Calculations on an O atom (bonded to 1 In, 1 Ga and 1 Zn; 2.93 Å from the defect) at an O vacancy (charge +2; the missing O was bonded to 1 In, 2 Ga and 1 Zn; nearest metals Ga at 2.3 Å, In at 2.4 Å, Ga at 2.5 Å, Ga at 2.8 Å and Zn at 2.9 Å) in InGaZnO4 in the amorphous state with r2SCAN (remark: not checked against measurements; a learned potential made the glass; without the cell's charged background, about 0.2 eV higher per unit of positive charge; with the core hole its sign may differ) yield an initial-state O 1s binding-energy shift (relative to its element's mean in the defect-free film) of -0.01 eV and an initial-state O 1s binding-energy shift (relative to the same atom without the defect) of 0.27 eV.